K2PbCl6 [P21/c] by r2SCAN+rVV10 → energy cost of Cl₂ loss 0.77 eV per molecule, first-step weight loss due to Cl₂ release 14.2 %
TiCCl₄F₄ [P1̄, No. 2], species: Cl2 by r2SCAN+rVV10 → energy cost of Cl₂ loss 0.72 eV per molecule, first-step weight loss due to Cl₂ release 12.8 %
Fe₂HfCl₁₀ [C2/m, No. 12] by r2SCAN+rVV10 → energy cost of Cl₂ loss 2.07 eV per molecule, first-step weight loss due to Cl₂ release 5.5 %
KNaPbCl₆ [P3̄1c, No. 163] by r2SCAN+rVV10 (remark: the crystal is unstable) → energy cost of Cl₂ loss -0.26 eV per molecule